{"formula": "WSe3", "sg": "Pm-3m", "case": "biaxially strained by +1.6% in the (001) plane", "xc": "r2SCAN+SOC", "remark": "doubtful", "energy relative to the unstrained cell [meV/atom]": 7.350}
{"formula": "YAsO4", "sg": "I4_1/a", "case": "cell parameters taken from ScAsO4", "xc": "r2SCANh", "calculated smallest direct gap [eV]": 6.857}